formula  symmetry  system  theory  remark  result
rock-salt ScN  Fm-3m  at 10 GPa  PBEsol  -  DOS near E_F (about ±0.2 eV) 0.035 states/eV per atom
Ta3Sn intermetallic  Pm-3n, cubic  under biaxial strain of +2.4% in the (001) plane  LDA  -  DOS near E_F (about ±0.2 eV) 1.067 states/eV per atom
TaMn3Zn4 intermetallic  Cmmm, orthorhombic  biaxially strained by +1.5% in the (100) plane, cell otherwise fixed  PBEsol  -  DOS near E_F (about ±0.2 eV) 0.650 states/eV per atom; spin polarization P close to the Fermi level -17.54 %; maximum site-projected spin moment 2.938 μ_B; strain-induced change in total energy 4.707 meV atom⁻¹; ⟨σ_∥⟩ (tension positive) 3.974 GPa
PdH  Fm-3m  -0.8% biaxial strain in the (001) plane  WC  -  DOS near E_F (about ±0.2 eV) 0.234 states/eV per atom; Fermi velocity averaged over the Fermi surface 7.724 10⁵ m/s; strain-induced change in total energy 0.480 meV atom⁻¹; ⟨σ_∥⟩ (tension positive) -1.168 GPa
AuNiPdSn intermetallic  P3m1, trigonal  -  r2SCAN  doubtful  DOS near E_F (about ±0.2 eV) 0.514 states/eV per atom
α-Bi2Pd  C2/m  started as C2/m  r2SCAN+D3(BJ)  -  DOS near E_F (about ±0.2 eV) 0.346 states/eV per atom
PdAu3Sn intermetallic  P3m1, trigonal  -  PBE  -  DOS near E_F (about ±0.2 eV) 0.424 states/eV per atom
Ga2ScAlO6 (gallium scandium aluminum oxide)  P4/mmm, tetragonal  -  PBE  -  DOS near E_F (about ±0.2 eV) 0.631 states/eV per atom